At the HSE06 level, orthorhombic Nb-W-Mo-Mn compound NbWMoMn (Imm2, No. 44) shows a density of states N(E) averaged over approximately E_F ± 0.4 eV of 0.277 states/eV per atom. According to GGA-PBEsol, rhombohedral K2BeGeCl6 (R3, No. 146) has an ε(0) of 6. At the evGW0@r2SCAN level, trigonal calcium cadmium arsenide (CaCd2As2) (P-3m1, No. 164) shows a theoretical min. direct gap of 0.974 eV. At the GGA-PBEsol level, orthorhombic Ti3RuCN (Imm2, No. 44) shows a theoretical electronic band gap of 0.0 eV.